Calculated properties

According to r2SCAN+rVV10 with HSE06 band edges, cubic YB12(110) on cubic MgS(100), lattice match 2 (remark: this method failed a lab check: a barrier's change between two metals on one substrate) has an n-type Schottky barrier height of 1.37 eV and a p-type Schottky barrier height of 2.46 eV.

At the r2SCAN+rVV10 with HSE06 band edges level, Pm-3m TbZn(100) on Fm-3m SrO(100) (remark: this method failed a lab check: a barrier's change between two metals on one substrate; 4f levels left out) shows an n-type Schottky barrier height of 0.358 eV and a p-type Schottky barrier height of 4.42 eV.

At the r2SCAN with HSE06 band edges level, the CdSe(0001)–Er3Si5 interface (remark: this method failed a lab check: a barrier's change between two contacts on one III–V crystal; this method failed a lab check: a barrier's change between two nitrides or other such compounds on Si or Ge; 4f levels left out) shows an n-type Schottky barrier height of 0.207 eV and a p-type Schottky barrier height of 1.21 eV.

At the r2SCAN+rVV10 with HSE06 band edges level, Pd(001) bonded to Sr-ended SrHfO3(101) shows an n-type Schottky barrier height of 3.15 eV.

According to r2SCAN+rVV10 with HSE06 band edges, fcc Cu(100) on orthorhombic GdAlO3(100) (remark: this method failed a lab check: a barrier's change between two metals on one substrate; 4f levels left out) has an n-type Schottky barrier height of 2.86 eV and a p-type Schottky barrier height of 3.98 eV.

At the r2SCAN+rVV10 with HSE06 band edges level, body-centered cubic Mo(110) on trigonal MgCl2(0001) (remark: this method failed a lab check: a barrier's change between two metals on one substrate) shows an n-type Schottky barrier height of 1.75 eV and a p-type Schottky barrier height of 5.26 eV.

At the r2SCAN with HSE06 band edges level, the BP(110)–NiSb interface (remark: this method failed a lab check: a barrier's change between two contacts on one III–V crystal; this method failed a lab check: a barrier's change between two nitrides or other such compounds on Si or Ge) shows an n-type Schottky barrier height of 1.02 eV and a p-type Schottky barrier height of 0.929 eV.

At the r2SCAN+rVV10 with HSE06 band edges level, face-centered cubic Ag(111) on trigonal MgI2(0001), lattice match 2 (remark: this method failed a lab check: a barrier's change between two metals on one substrate) shows an n-type Schottky barrier height of 1.06 eV and a p-type Schottky barrier height of 3.08 eV.

At the r2SCAN+rVV10 with HSE06 band edges level, TiAl(101) bonded to Ca-ended CaZrO3(010) shows an n-type Schottky barrier height of 0.920 eV.

At the r2SCAN+rVV10 with HSE06 band edges level, tetragonal MoO2(001) on t-ZrO2(001) (remark: this method failed a lab check: a barrier's change between two metals on one substrate) shows an n-type Schottky barrier height of 2.30 eV and a p-type Schottky barrier height of 3.39 eV.

According to r2SCAN+rVV10 with HSE06 band edges, α-Ta(110) on cubic GaSb(110) (remark: this method failed a lab check: a barrier's change between two metals on one substrate) has an n-type Schottky barrier height of 0.287 eV and a p-type Schottky barrier height of 0.327 eV.

According to r2SCAN+rVV10 with HSE06 band edges, cubic FeCo(110) on cubic NaCl(110), lattice match 2 (remark: this method failed a lab check: a barrier's change between two metals on one substrate) has an n-type Schottky barrier height of 2.15 eV and a p-type Schottky barrier height of 4.54 eV.

At the r2SCAN+rVV10 with HSE06 band edges level, tetragonal NbPd3(112) on tetragonal SnO2(101) (remark: this method failed a lab check: a barrier's change between two metals on one substrate) shows an n-type Schottky barrier height of 0.137 eV and a p-type Schottky barrier height of 2.72 eV.

At the r2SCAN+rVV10 with HSE06 band edges level, 1L MoS2 contacted by NbS2 (remark: this method failed a lab check: a barrier's change between two contacts, against spectra) shows an n-type Schottky barrier height of 1.72 eV and a p-type Schottky barrier height of 0.358 eV.

At the r2SCAN with HSE06 band edges level, the BeTe(001)–Mg interface (remark: this method failed a lab check: a barrier's change between two contacts on one III–V crystal; this method failed a lab check: a barrier's change between two nitrides or other such compounds on Si or Ge) shows an n-type Schottky barrier height of 1.91 eV and a p-type Schottky barrier height of 0.503 eV.

At the r2SCAN with HSE06 band edges level, the ZnS(110)–Pd interface (remark: this method failed a lab check: a barrier's change between two contacts on one III–V crystal; this method failed a lab check: a barrier's change between two nitrides or other such compounds on Si or Ge) shows an n-type Schottky barrier height of 1.62 eV and a p-type Schottky barrier height of 1.74 eV. In experiments on Pd on ZnS, the Schottky barrier for electrons is 1.87 eV (300 K, n-type).